First-principles data

Compound & Symmetry & Theory & Result \\
\hline
Cs$_2$GaTiCl$_6$ & Immm, No. 71 & r2SCAN+U+rVV10 shifted to the HSE06 gap & a-axis refractive index at 589 nm 1.97; refractive index for 589 nm light polarised parallel to the b-axis 1.96; refractive index n$_c$ at 589 nm 1.95 \\
Tl2InPaCl8 & P2/m & r2SCAN+rVV10 shifted to the HSE06 gap & 589 nm refractive index for polarization 23° off the c-axis 1.95; index of refraction at 40° to the a-axis for a wavelength of 589 nm 2.05; refractive index for 589 nm light polarised parallel to the b-axis 2.16 \\
K$_3$Eu(BO$_3$)$_2$ & Pnnm, No. 58 & r2SCAN shifted to the HSE06 gap & a-axis refractive index at 589 nm 1.64; refractive index for 589 nm light polarised parallel to the b-axis 1.70; refractive index n$_c$ at 589 nm 1.77 \\
MnFeGaO$_4$ & Imma, No. 74 & r2SCAN+U shifted to the HSE06 gap & a-axis refractive index at 589 nm 2.28; refractive index for 589 nm light polarised parallel to the b-axis 2.25; refractive index n$_c$ at 589 nm 2.23 \\
Tl3ScSb2Se6 & C2/m & r2SCAN+rVV10 shifted to the HSE06 gap & refractive index at 589 nm nearly normal to the ab plane 5.00; index of refraction at 5° to the a-axis for a wavelength of 589 nm 5.43; refractive index for 589 nm light polarised parallel to the b-axis 5.54 \\
InOCl & Pmmn, No. 59 & r2SCAN+rVV10 shifted to the HSE06 gap & a-axis refractive index at 589 nm 1.94; refractive index for 589 nm light polarised parallel to the b-axis 1.83; refractive index n$_c$ at 589 nm 1.90 \\
NaYTiO4 & Pbcm & r2SCAN shifted to the HSE06 gap & a-axis refractive index at 589 nm 2.05; refractive index for 589 nm light polarised parallel to the b-axis 2.00; refractive index n$_c$ at 589 nm 1.97 \\
Sr$_3$InAlO$_6$ & R$\bar{3}$c, No. 167 & r2SCAN shifted to the HSE06 gap & ordinary refractive index at 589 nm 1.88; refractive index n$_c$ at 589 nm 1.95 \\